1L-SnS<sub>2</sub> supported on Ti(10-10) was studied in r2SCAN+rVV10 with HSE06 band edges (remark: the sheet didn't stay whole; this method failed a lab check: a barrier's change between two contacts, against spectra), where its Schottky barrier height for electrons equals 0.016 eV and its Schottky barrier height for holes equals 2.447 eV.

ScPd<sub>3</sub> on a Ge(001) substrate was studied in r2SCAN with HSE06 band edges (remark: this method failed its lab check), where its Schottky barrier height for electrons equals 0.47 eV and its Schottky barrier height for holes equals 0.19 eV.